Simulation summary

Task: estimate the r2SCAN + harmonic transition-state theory result for phosphorus hopping between interstitial positions in iridium dioxide in P42/mnm, tetragonal (in the slowest direction, within the (001) plane) (remark: not checked against measurements; one saddle of the network is mostly a move of host atoms, with an assumed prefactor; most of the impurity would be trapped at vacancies, so a measured diffusivity would be lower; reaching this path from the most stable site may cost more).
Answer: common logarithm of the diffusion constant in m² s⁻¹ at 100 °C -45.7, common logarithm of the diffusion constant in m² s⁻¹ at 400 °C -28.0, common logarithm of the diffusion constant in m² s⁻¹ at 800 °C -19.8, diffusion activation energy Q (from the slope of the Arrhenius plot at 400 °C) 2.94 eV and common logarithm of the diffusion frequency factor D₀ in m²/s at 400 °C -6.0